formula, method, result
"Si: silicon with 3 N and 1 Si added, in charge state +1, structure ad54dc", our DFT code (PBEsol), energy from the start -0.68 eV
"Si, doped with 10^20.22 cm⁻³ Ga, grown at 1200 °C", VASP (PBEsol with hybrid band edges), log10 of the holes per cm³ 20.22; log10 of the solubility per cm³ 20.04; supersaturation 0.107 eV